| crystal | symmetry | case | method | remark | result |
|---|---|---|---|---|---|
| a-In–Ga–Zn–O with cation ratio In:Ga:Zn = 1:4:1 | - | O vacancy with one H 3.7 Å away (charge 0; as H on metal; the missing O was bonded to 3 Ga; the metals nearest to the vacant site are Ga at 1.5 Å, Zn at 2.1 Å, Ga at 2.6 Å, Ga at 3.1 Å and In at 4.0 Å) | r2SCAN | not checked against measurements; a learned potential made the glass; this form is never the stable one in HSE06 | In, Ga and H hyperfine-induced ESR width (SD of the full spectrum about its centre) 49.1 mT; residual In, Ga and H hyperfine-induced ESR width without the dominant nucleus (SD of the full spectrum about its centre) 7.0 mT; spin participation ratio (as a fraction of a cell of about 170 atoms) 0.039 |
| Hf diffusion along the coincidence interface of Rh(111) with O-terminated α-quartz SiO2(0001) | - | matched at 13:4 surface cells, rotated by 13.9°, SiO2 strained by -1.5% and -1.5% | PBEsol | the same calculation in r2SCAN missed its lab check; an idealized interface; metastable, as the host can rebuild around the defect | energy of the Hf–vacancy complex on Rh sites above the most stable Hf configuration there 0.40 eV; energy of the Hf interstitial/interstitialcy relative to the lowest-energy Hf configuration there 0.20 eV |
| (111)-oriented bixbyite Y2O3 hydroxylated to 3.1 bridging OH per nm² and then covered with 2.1 adsorbed HCl per nm² | - | reaction HCl(g) → HCl(surface, split or whole), 1.94 nm² cell | rev-vdW-DF2//r²SCAN+rVV10 | not checked against measurements; a rebuilt layer, which a real surface needn't reach | ΔE_r averaged over coverage from 0 to this value -2.31 eV; avg. reaction energy, initial coverage 1.0 nm⁻², final coverage as stated -2.16 eV |
| B diffusing along the Cu(111)/TiN(111) CSL interface (N termination) | - | matched at 4:3 surface cells, rotated by 30°, TiN strained by -2.4% and -2.4% | RPBE | the same calculation in r2SCAN missed its lab check; an idealized interface | substitutional boron energy relative to the most stable boron state there 0.55 eV; energy difference between interstitial B and the most stable state of B there 0.00 eV |
| COOH adsorbed on the Ir(111) surface with 1.9 preadsorbed EtCp ligands per nm² | - | 1.61 nm² cell | rev-vdW-DF2 | - | shortest adsorbate-to-substrate O–Ir bond distance 2.23 angstrom; shortest adsorbate-to-substrate C–Ir bond distance 1.98 angstrom; longest oxygen-carbon bond length in the adsorbate 1.34 angstrom; O-H bond length of the adsorbed species 0.98 angstrom |
| the gas-phase dissociative electron attachment e⁻ + BMe2(hfac) → BMe2⁻ + hfac | - | hfac: hexafluoroacetylacetonato | ωB97M-V//ωB97X-D3(BJ) | not checked against measurements | 0 K thermochemical limit for the reaction 5.62 eV |
| outward diffusive transport of N at the mixed Ni–Si termination of NiSi(010) | - | axes b < a < c, the most weakly bound atom of an adsorbed layer of 5.2 N atoms/nm² (3 per cell), with the others left on the surface, from its most stable site 2.15 to 4.3 Å deep to that up to 2.15 Å deep | rev-vdW-DF2 | not checked against measurements; not the effective barrier, as the route passes a lower minimum that would trap the atom | saddle-point energy relative to the initial site, ZPE not included 1.06 eV |
| hydroxylated anatase TiO2(001) at a terminal OH coverage of 4.7 nm⁻² | - | O atom (bonded to C and Si; accepting an H bond from O) of intact adsorbed Si(nPr)(OMe)3, coverage 0.78 per nm² | HSE06 ΔSCF on r²SCAN+rVV10 geometries | not checked against measurements; the real surface's full reconstruction is left out | core-level O 1s binding-energy shift (relative to O bonded to C and Si in gaseous Si(nPr)(OMe)3) -0.08 eV |
| Ni3Sn4 | C2/m | Ni3Sn4-type structure, axes b < c < a, β = 105°, in shear on (001) along [010], other stresses relaxed | RPBE | - | Cauchy shear stress at 1.4% shear strain 0.76 GPa; Cauchy shear stress at 3.5% shear strain 1.89 GPa; Cauchy shear stress at 7% shear strain 3.69 GPa; Cauchy shear stress at 10.5% shear strain 5.30 GPa; Cauchy shear stress at 14% shear strain 6.64 GPa; Cauchy shear stress at 16.3% shear strain 7.21 GPa |
| reaction of H3PO4 with Si(OSiH3)F2–OSiH3 (model compound for SiO2) that cleaves the Si–O linkage in aqueous solution | - | 6 further explicit waters, etchant at 1 mol/L, associative path | ωB97M-V/C-PCM//B3LYP-D4 | this method missed its lab check; the change with temperature is unreliable | log10 of the reaction rate per bond in 1/s from the Eyring equation at 80 °C with 1 M etchant -3.2; log10 of the reaction rate per bond in 1/s from the Eyring equation at 160 °C with 1 M etchant -2.5 |
| CH2CH2CH2CHCH ring adsorbed on Rh(100) | - | - | rev-vdW-DF2 | - | shortest adsorbate-to-substrate C–Rh bond distance 2.15 angstrom; shortest adsorbate-to-substrate H–Rh bond distance 1.94 angstrom; C-H bond length of the adsorbed species 1.14 angstrom; longest intra-adsorbate C-C bond length 1.54 angstrom |
| cubic diamond (C) | - | substitutional S dopant paired with a substitutional S dopant (S_C–S_C), charge +2, C3v symmetry, atom: the defect's S with the shorter distance to its nearest C, with 3 C and 1 S as neighbours | r2SCAN | - | largest wavenumber from the one-atom partial Hessian (rest of the lattice frozen) 741 cm-1; single-atom vibrational frequency along the axis of intermediate stiffness with all other atoms frozen 732 cm-1; lowest vibrational wavenumber from the single-atom partial Hessian (all other atoms frozen) 495 cm-1 |
| amorphous In-Zn oxide (In:Zn = 1:1) | - | O atom (neighbours Zn at 1.93 Å (which has 4 O), Zn at 1.95 Å (4 O), Zn at 2.17 Å (4 O), In at 2.20 Å (5 O); 2.61 Å from the defect) at an O vacancy (charge +2; the missing O was bonded to 1 In and 3 Zn; nearest metals In at 1.9 Å, Zn at 2.2 Å, Zn at 2.6 Å, Zn at 3.0 Å and Zn at 3.3 Å) | LAK with a full core hole on r²SCAN geometries | such values missed their lab check; a learned potential made the glass; includes a lasting rearrangement of the glass | O K-edge absorption onset shift relative to the same atom without the defect 0.35 eV; O K-edge XANES centroid shift (same atom, with defect minus without) 0.07 eV |
| SiO2-covered 4H-SiC(1-100) | - | Si atom (bonded to 1 H at 1.74 Å and 4 C at 1.89 to 1.95 Å; bonded to the added H; 4.7 Å into the 4H-SiC from the interface) at interstitial H (charge -1; 5.5 Å into the 4H-SiC from the interface) in a stack | r²SCAN ΔSCF on HSE06 geometries | atoms' shifts narrowly missed their lab check; one small model of the interface; the frozen core made Si's shifts 12% too large in test molecules | ΔE_B(Si 2p) relative to the same atom in the defect-free system -0.63 eV |
| H-covered GaN(000-1) | - | reaction NH2(g) + H* → NH3(g) (abstraction by a radical) at a surface N atom, H on three top atoms in four, 1.05 nm² cell | r²SCAN+rVV10 | - | zero-point energy correction to the activation energy from the adsorbed state -0.07 eV; zero-point correction to E_TS, with the separated reactants as the zero of energy -0.02 eV; ZPE shift of the initial-state adsorption energy (before reaction) 0.05 eV; zero-point correction to ΔE_rxn, from the separated reactants to the separated products 0.09 eV |
| single Pd dopant replacing a host atom 4.1 Å under the Cu(111) surface | - | - | r²SCAN+rVV10 on rescaled rev-vdW-DF2 geometries | the same calculation in rev-vdW-DF2 missed its lab check on pure metals | energy to replace one copper atom with palladium using the elemental solids as reservoirs -0.42 eV |
| isolated Cr(ads) at step B (triangular microfacet) of Pt(111) | - | - | transition-state theory on RPBE with PBEsol's prefactor | the same calculation in r2SCAN+rVV10 missed its lab check on barriers | terrace diffusion hop rate per path at 25 °C 6.4e+09 s⁻¹; terrace diffusion hop rate per path at 100 °C 2.2e+10 s⁻¹; terrace diffusion hop rate per path at 250 °C 8.7e+10 s⁻¹ |
| gas-phase dissociative ionization e⁻ + Hf(NHMe)(NMe2)3 → Hf(NHMe)(NMe2)2⁺ + NMe2 + 2 e⁻ | - | - | r²SCAN-D4//ωB97X-D3(BJ) | not checked against measurements | 0 K thermochemical limit for the reaction 9.14 eV |
| sapphire (Al2O3) | - | Zn replacing Al paired with Zn replacing Al (Zn_Al–Zn_Al), charge 0, spin 1, about Ci symmetry, nucleus: O with 3 Al at 1.85 to 1.93 Å and 1 Zn at 2.10 Å, 2.51 Å from the atom with the most spin, mean of 2 alike | HSE06 | HSE06, which gave the structure, may spread the hole too far | ¹⁷O HFC principal value A_ii (lowest in magnitude) 0.71 MHz; ¹⁷O principal hyperfine coupling constant (middle by magnitude) -1.29 MHz; largest-magnitude principal value of the ¹⁷O hyperfine tensor -16.3 MHz; core contribution to the ¹⁷O Fermi contact term 5.06 MHz |
| otherwise H-covered Ge(001)-2×1 | - | reaction Si3H8(g) → Si2H5* + SiH3* (dissociative adsorption; Si2H5 goes to the Ge atom and SiH3 to the Sn atom) at neighbouring atoms of two dimers in one row (bare Ge and bare Sn), 2.56 nm² cell | HSE06-D3(BJ)//r²SCAN+rVV10 | not checked against measurements | adsorption energy prior to reaction, negative for binding -0.88 eV; reaction energy relative to the separated reactants -2.27 eV |
| rhombohedral BaTiO3 | - | Be replacing Ti (Be_Ti) | r2SCAN | this charge state isn't settled | r_min(Be–O), charge state q = +2 1.64 angstrom; Δr(Be) from the lattice site, q = +2 0.71 angstrom; r_min(Be–O), charge state q = +1 1.65 angstrom; Δr(Be) from the lattice site, q = +1 0.66 angstrom |
| Si2N2O in non-crystalline form | - | reaction Si-N + HCl → Si-Cl + H-N of one molecule with one Si-N bond, at one 1.72 Å bond picked for a low transition state, with the attacked Si bonded to 1 O and 3 N, and the leaving N to 3 Si at angles of 87° and 122° to the bond, at the transition state | r²SCAN+rVV10 | a learned potential made the glass; the highest of 2 saddles; the attacked bond doesn't fully break | Bader charge on the attacked Si atom 3.13 e; net atomic charge of the leaving N from Bader analysis -2.17 e; Bader charge of the chlorine from the molecule -0.61 e; Bader charge q(H) of the transferred atom 0.43 e |
| overall reaction TiI4(g) + 6 SiH2Cl2(g) = TiSi2(s) + 4 SiHCl3(g) + 2 H2(g) + 4 HI(g) | - | - | CCSD(T) with measured sublimation enthalpies and rev-vdW-DF2's formation energy of the solid | - | ΔH_rxn(298 K) 1.61 eV |
| 4H-SiC | P63mc | B on Si's site next to Be on Si's site, 4H polytype, charge -1, C1 symmetry, local vibrational mode: the 2nd highest of 3, mostly of atoms other than the defect's B and Be, in a phonon gap | HSE06 at r²SCAN's lattice | its lab check passed, but had no case like this | harmonic vibrational frequency 719 cm-1 |
| clean GaAs(111)A-2×2 | - | reaction AsH2C(CH3)3(g) → AsHC(CH3)3* + H* (dissociative adsorption; AsHC(CH3)3 goes to the Ga atom and H to the As atom) at two bonded surface atoms (bare Ga and bare As), 1.66 nm² cell | HSE06-D3(BJ)//r²SCAN+rVV10 | r2SCAN+rVV10 missed its lab check on barriers | activation energy from the adsorbed state 1.20 eV; apparent activation energy (TS relative to the separated reactants) 0.24 eV; backward reaction barrier 1.03 eV; energetic span of the reaction path (largest rise from any state to a later one) 1.20 eV |
| uncoated rutile-phase SnO2(110) | - | ordered monolayer of the thiol C11H24OS (R-SH → RS* + H*, R = 11-hydroxyundecyl, H* on a surface anion) | r²SCAN+rVV10 on rev-vdW-DF2 geometries | not checked against measurements; sensitive to the slab's thickness; a small difference, which magnifies errors | grafting energy per additional molecule between grafting densities of 2.33 and 3.11 nm⁻² (negative = favourable) -2.9 eV; grafting energy per additional molecule between grafting densities of 3.11 and 4.66 nm⁻² (negative = favourable) -0.9 eV |
| amorphous indium gallium oxide with an atomic In:Ga ratio of 1:1 | - | Ga atom (bonded to 4 O; to 5 O without the defect; 2.18 Å from the defect) at an O vacancy (charge +2; the missing O was bonded to 3 In and 1 Ga; nearest metals In at 2.1 Å, Ga at 2.2 Å, In at 2.3 Å, In at 2.6 Å and Ga at 3.4 Å) | r2SCAN | not checked against measurements; a learned potential made the glass; without the cell's charged background, about 0.2 eV higher per unit of positive charge; with the core hole its sign may differ | initial-state Ga 1s core-level binding energy shift relative to the Ga average in the defect-free film 0.07 eV; change in the atom's initial-state Ga 1s binding energy on introducing the defect 0.29 eV |
| reactant complex of the gas-phase ligand exchange PtH(MeCp)(CH3)2 + AlH3 → PtH2(MeCp)(CH3) + AlH2(CH3) | - | singlet | ωB97X-D3(BJ) | - | r_Pt–C (bond cleaved in the reaction) 2.07 angstrom; Mayer bond order (MBO) of the Pt–C bond cleaved during the reaction 0.93; r_Al–H (bond cleaved in the reaction) 1.60 angstrom; Mayer bond order (MBO) of the Al–H bond cleaved during the reaction 0.92; Pt–H distance (bond formed in the reaction) 3.31 angstrom; Pt-H MBO (bond formed on reaction) 0.02 |
| Mg-doped GaAlAs2 (P-4m2, 3.12% of Al sites substituted, 3.4×10²⁰ cm⁻³) | - | ordered alloy, periodic array of neutral dopants, at the undoped r2SCAN lattice, no spin-orbit coupling | LAK on r²SCAN geometries | the same calculation in HSE06 missed its lab check | Burstein–Moss shift ΔE_BM (undoped host, rigid bands, same hole concentration) 0.153 eV; optical m* (undoped host, RBA, same hole density p) 0.483 m_e; unscreened plasma energy of the undoped host in the rigid-band approximation at the same hole concentration 0.988 eV |
| ZnSe | - | missing Se atom paired with H in an interstitial position (v_Se–H_i), charge +1, atom: Zn with 1 H at 1.78 Å and 3 Se at 2.45 to 2.55 Å, 1.8 Å from the defect | r2SCAN | - | Zn Bader charge q (ground state) 0.81 e; Zn Bader charge variation ΔQ with respect to the perfect lattice 0.01 e |
| Mn-doped GaAs (F-43m, 6.9×10²⁰ cm⁻³, 3.12% of Ga sites substituted) | - | periodic array of neutral dopants, at the undoped r2SCAN lattice, site symmetry -43m, no spin-orbit coupling | TASK on r²SCAN geometries | not checked against measurements; one dopant per cell can't show mixed charge states | number of mobile holes per impurity atom 1 |
| post-reaction complex of the ligand exchange MoF5 + SiH(CH3)3 → MoHF4 + SiF(CH3)3 in the gas phase | - | doublet | ωB97M-V//ωB97X-D3(BJ) | not checked against measurements | ΔH_298 with respect to the isolated reactants -102.9 kJ/mol |